First-principles data

compound & symmetry & theory & optical dielectric constant (real part, 633 nm) & imaginary part of the dielectric function at 633 nm \\
\hline
Ca2ScZrSb4 & P2/m & r²SCAN+rVV10 & 1.2 & 9.1 \\
Ta4C2AsP & No. 187 & r2SCAN & 0.91 & 21 \\
LaGaSnGe & Pmmm & r2SCAN & -20 & 22 \\
ordered YNi2Sn0.5Ge1.5 & No. 115 & r2SCAN & -2.1 & 13 \\
SrMgZn2Ga & I4mm & r2SCAN & -7.3 & 21 \\
Al4Zn2Ca & No. 65 & r2SCAN & -14 & 32 \\
Sc3Cu4Zn2 & C2/m & r2SCAN & -11 & 12 \\
V3CAs & No. 63 & r2SCAN & -3.0 & 25 \\
In2Pt3RhY2 & No. 156 & r2SCAN & -3.9 & 16 \\
AlRu4Zr2Sc & No. 166 & r2SCAN & 11 & 15 \\
Pt2SrAs2 & No. 129 & r2SCAN & -5.0 & 10 \\
ZrPdBaS3 & No. 11 & r2SCAN & 11 & 3.6 \\
Ga3Y2Ge2 & No. 12 & r2SCAN & -3.5 & 30 \\
AgCu2Sr2 & No. 71 & r2SCAN & -8.6 & 9.0 \\
Al3Zn3Nb & No. 166 & r2SCAN & 6.5 & 12 \\
Au2La4N & No. 139 & r2SCAN & -2.0 & 18 \\